Simulation summary

## PtMgH$_{4}$ (Immm)
PBEsol results
elastic Debye temperature θ$_{D}$: 302.2 K

## Al$_{2}$Ga$_{3}$AsSb$_{4}$ (Imm2), [010] axis strained uniaxially by +0.75%
r2SCAN results
lowest ω$_{opt}$(Γ) (< 0 if imaginary): 49.01 1/cm

## GaHf$_{2}$C (R3m)
WC results
remark: doubtful: it includes the strain energy of another functional's geometry
relative energy vs. the P63/mmc polymorph: 33.31 meV per atom

## InNa$_{2}$SbI$_{3}$Br$_{3}$ (P1)
HSE06 results
calculated E$_{gap}$: 2.01 eV

## NiLa$_{2}$N$_{2}$ (I4/mmm)
MACE-MPA-0 (machine-learned potential) results
modulus of rigidity (Hill average): 38.34 GPa
VRH Young's modulus: 101.5 GPa
elastic constant C$_{11}$: 180.1 GPa
elastic constant C$_{12}$: 56.09 GPa
elastic constant C$_{13}$: 57.13 GPa
elastic constant C$_{33}$: 162.4 GPa

## BiSr$_{2}$Cl (R-3m)
BEEF-vdW results
electron effective mass: 0.17 m_e

## TiHf$_{2}$Se$_{4}$S$_{2}$ (C2/m)
r²SCAN+D3(BJ) results
remark: doubtful: differences from other cells or methods may come from unequal k-meshes, smearings or other settings; without LO-TO splitting
top zone-centre optical mode: 323 1/cm

## Y2CoPtC (P4/mmm)
rSCAN results
formation energy from the elements: -0.74 eV/atom

## ZrY$_{3}$N$_{4}$ (Cmmm)
r2SCAN results
cell volume per atom: 13.8 Å3/atom

## rhombohedral NbKO$_{3}$ (R3m)
TASK results
calculated smallest direct gap: 4.101 eV

## FeMn3B2 (Fmm2), +2% biaxial strain in the (001) plane
HSE06 results
remark: without LO-TO splitting
top zone-centre optical mode: 647 1/cm

## AuNi$_{4}$Zr (F-43m)
r²SCAN+rVV10 results
cell volume per atom: 12.8 Å3/atom